| Formula | Symmetry | Functional | E_form [eV/atom] |
|---|---|---|---|
| Sc2AlGaN4 | #160 | RPA@r2SCAN | -1.4 |
| Rb2AuBr | #160 | HSE06 | -1.0 |